DFT results

InVO2F4 in P2/c was studied in r2SCAN+rVV10, where its volume per atom equals 12.7 Å3/atom.

rocksalt lanthanum monoxide in Fm-3m was studied in r2SCAN+rVV10, where its enthalpy of formation equals -3.13 eV per atom.

Ir3ZnGa2 in P-3m1 was studied in r²SCAN, where its bulk elastic modulus equals 246 GPa.

CsSn2Ge3 in C2/m was studied in r²SCAN, where its modulus of rigidity (G) equals 29 GPa and its E equals 69 GPa.

Within r²SCAN, a (10-10)-oriented Y3Zr2Sn3 surface in P6_3/mcm (remark: on the Y side of (10−10), next to Y and Zr) is found to have a dissociative adsorption barrier of gas-phase CH4 (r2SCAN) of 0.21 eV, a r2SCAN E_act for CH4_ads dissociation of 0.44 eV, an energy of the CH4 dissociation transition state with the r2SCAN functional of 0.21 eV and a dissociative chemisorption energy of CH4 with fragments on neighbouring sites at the r²SCAN level of -0.96 eV.

Within r²SCAN, Y7Rh2Te2 in Imm2 is found to have a net magnetic moment μ of 0.00 μB per atom.

Within r²SCAN, InBO2 in P-3m1 is found to have a volume per atom of 17.0 Å3/atom.

CsGdIr4Si4 in P4/mmm was studied in r²SCAN, where its enthalpy of formation equals -0.82 eV per atom.